Computed values

amorphous Ga-Zn oxide (Ga:Zn = 1:2), Zn atom (with a share of the trapped electrons; neighbours O at 2.00, 2.01 and 2.03 Å; nearest metal Zn at 2.53 Å; 4.54 Å from the defect) at interstitial H (charge -1; as a hydroxyl; nearest metals Zn at 2.4 Å, Ga at 2.6 Å, Zn at 2.6 Å, Ga at 2.6 Å and Zn at 3.0 Å) / LAK ΔSCF on r2SCAN geometries (remark: not checked against measurements; a learned potential made the glass; metals trap two of the electrons, and in HSE06 such forms are almost never as stable as charge +1; without the cell's charged background, about 0.2 eV higher per unit of positive charge) / core-level Zn 2p binding-energy shift (relative to its element's mean in the defect-free film): -0.35 eV
a-SiO<sub>2</sub> on a-InGaZnO<sub>4</sub> (model 2), Zn atom (bonded to 3 O at 1.93 to 2.09 Å and 1 N at 1.95 Å; bonded to the added N; 1.4 Å into the amorphous InGaZnO4 from the interface) at an O vacancy with added N (charge -1; 2.2 Å into the amorphous InGaZnO4 from the interface) in a stack / HSE06 ΔSCF (remark: atoms' shifts narrowly missed their lab check; one small model of the interface; includes a wider rearrangement of the stack) / core-level Zn 2p binding-energy shift (relative to the mean line inside the amorphous InGaZnO4 without the defect): -0.20 eV
non-crystalline In-Zn oxide of metal composition In:Zn = 1:2, Zn atom (with a share of the trapped electrons; neighbours O at 2.00, 2.08 and 2.24 Å; nearest metal Zn at 2.44 Å; 1.53 Å from the defect) at an O vacancy (charge 0; the missing O was bonded to 3 Zn; nearest metals Zn at 1.5 Å, Zn at 1.7 Å, Zn at 1.7 Å, Zn at 2.9 Å and Zn at 3.2 Å) / HSE06 ΔSCF on r2SCAN geometries (remark: not checked against measurements; a learned potential made the glass) / core-level Zn 2p binding-energy shift (relative to its element's mean in the defect-free film): 0.31 eV
amorphous In-Ga-Zn oxide (In:Ga:Zn = 2:1:3), Zn atom (neighbours O at 2.03, 2.05, 2.07, 2.09 and 2.19 Å; nearest metal In at 2.85 Å), defect-free, quenched sample 6 / r2SCAN ΔSCF (remark: not checked against measurements; a learned potential made the glass) / core-level Zn 2p binding-energy shift (relative to its element's mean in the defect-free film): -0.03 eV